Calculated properties

When KRhHfS₃ (P2₁/m, #11) is calculated with DFT (r2SCAN), the colour CIELAB (L*) is 53, the colour CIELAB (a*) is 1, the colour CIELAB (b*) is -10 and the colour CIELAB (C*) is 10. When Sr₂Pt₄Ge₃As (P-4m2, #115) is calculated with DFT (r2SCAN), the colour CIELAB (L*) is 79, the colour CIELAB (a*) is 2, the colour CIELAB (b*) is 11 and the colour CIELAB (C*) is 12. We ran DFT (r2SCAN) on Au₂PtIn (P4/mmm, #123) and found that its colour CIELAB (L*) is 77, its colour CIELAB (a*) is -1, its colour CIELAB (b*) is 3 and its colour CIELAB (C*) is 3. We ran DFT (r2SCAN) on BaPtGaAl₂ (I4mm, #107) and found that its colour CIELAB (L*) is 81, its colour CIELAB (a*) is 2, its colour CIELAB (b*) is 5 and its colour CIELAB (C*) is 5. When La₄Pd₅Au₂ (P2/m, #10) is calculated with DFT (r2SCAN), the colour CIELAB (L*) is 70, the colour CIELAB (a*) is 2, the colour CIELAB (b*) is -2 and the colour CIELAB (C*) is 3. We ran DFT (r2SCAN) on BiZrS2 (R-3m) and found that its colour CIELAB (L*) is 64, its colour CIELAB (a*) is 7, its colour CIELAB (b*) is -9 and its colour CIELAB (C*) is 12. When YHfSi (P4/nmm, #129) is calculated with DFT (r2SCAN), the colour CIELAB (L*) is 74, the colour CIELAB (a*) is 0.00, the colour CIELAB (b*) is -1 and the colour CIELAB (C*) is 1. When BaMg₂CoH₈ (P-3m1, #164) is calculated with DFT (r2SCAN), the colour CIELAB (L*) is 29, the colour CIELAB (a*) is 18, the colour CIELAB (b*) is -4 and the colour CIELAB (C*) is 19.